Calculated properties

According to BEEF-vdW, the (101) surface of Cu₄Ag₅ [I4/mmm, no. 139] (11.3 Å thick layer) has an electronic density of states near the Fermi level (within about 0.2 eV) of 0.294 states/eV per atom.
At the HSE06 level, the (101̄0) surface of Sn₃PtRh₂La₃ [P6̄2m, no. 189] (6.5 Å thick layer) shows an electronic density of states near the Fermi level (within about 0.2 eV) of 0.409 states/eV per atom.
At the r²SCAN level, the (010) surface of BaRh2In5 [Immm] (19.5 Å film) shows an electronic density of states near the Fermi level (within about 0.2 eV) of 0.509 states/eV per atom.
According to r²SCAN, the (001) surface of EuNiSi2 [Cmcm] (8.0 Å film) (remark: not the ground state) has an electronic density of states near the Fermi level (within about 0.2 eV) of 1.326 states/eV per atom, a spin polarisation near the Fermi level of 63.30 % and a largest atomic spin magnetic moment of 6.840 Bohr magnetons.
According to LDA, Al₃Ni₂CoZr₃ [P6̄2m, no. 189] has an electronic density of states near the Fermi level (within about 0.2 eV) of 0.735 states/eV per atom.
At the WC level, a (100) surface slab of GaCo₃ (thickness ~7 Å, Sn replacing the outermost Ga atoms) shows an electronic density of states near the Fermi level (within about 0.2 eV) of 1.436 states/eV per atom, a spin polarisation near the Fermi level of -67.25 % and a largest atomic spin magnetic moment of 1.709 Bohr magnetons.
According to r2SCAN+SOC, the (001) surface of Ga₂AuBa [Cmcm, no. 63] (7.2 Å thick layer) has an electronic density of states near the Fermi level (within about 0.2 eV) of 0.468 states/eV per atom.
According to SCAN+rVV10, NiMgP [P4/nmm, no. 129] has an electronic density of states near the Fermi level (within about 0.2 eV) of 0.498 states/eV per atom.
At the r²SCAN level, the (010) surface of Nb₂Te₃ [P2₁/m, no. 11] (8.9 Å thick layer) shows an electronic density of states near the Fermi level (within about 0.2 eV) of 0.498 states/eV per atom.
At the GGA-PBEsol level, the (0001) surface of Ga₂Ag₃ [R3̄, no. 148] (10.7 Å thick layer) shows an electronic density of states near the Fermi level (within about 0.2 eV) of 0.275 states/eV per atom.
At the LDA level, a (101) surface slab of Ru₂BaAs₂ (approximately 8 Å thick, indexed in the unit cell of the ordered structure) shows an electronic density of states near the Fermi level (within about 0.2 eV) of 0.939 states/eV per atom.
At the HSE06 level, ScZrNi2 [Fm-3m] shows an electronic density of states near the Fermi level (within about 0.2 eV) of 0.567 states/eV per atom and a mean Fermi speed of 5.905 10⁵ m/s.
According to r²SCAN, SnGa₂In [P4/nmm, no. 129] (remark: doubtful) has an electronic density of states near the Fermi level (within about 0.2 eV) of 0.501 states/eV per atom.
At the LDA level, a (001) film of HfIn2 (about 13 Å thick) shows an electronic density of states near the Fermi level (within about 0.2 eV) of 0.436 states/eV per atom.
At the HSE06 level, a (100) surface slab of BiCuO₃ (approximately 10 Å thick, indexed in the unit cell of the ordered structure) shows an electronic density of states near the Fermi level (within about 0.2 eV) of 0.304 states/eV per atom.
According to GGA-PBEsol, the (110) surface of GaNiPtRh [F4̄3m, no. 216] (8.4 Å thick layer) has an electronic density of states near the Fermi level (within about 0.2 eV) of 1.137 states/eV per atom, a spin polarisation near the Fermi level of -54.31 % and a largest atomic spin magnetic moment of 0.654 Bohr magnetons.